Q: What does optB88-vdW//rev-vdW-DF2 give for the elementary step HCOOH* + * → COOH* + H* on Ru(0001) (remark: not checked against measurements)?
A: The reaction energy (each species adsorbed separately) is -0.64 eV.

Task: estimate the optB88-vdW//rev-vdW-DF2 result for the elementary step CH₂C* + * → CHC* + H* on C54-TiSi₂(111) with Si termination (remark: not checked against measurements).
Answer: reaction energy (each species adsorbed separately) 0.37 eV